{"formula": "CsCl-type LaAg", "sg": "Pm-3m, No. 221", "xc": "r²SCAN", "remark": "without LO-TO splitting", "highest optical phonon frequency at Γ [cm⁻¹]": 95}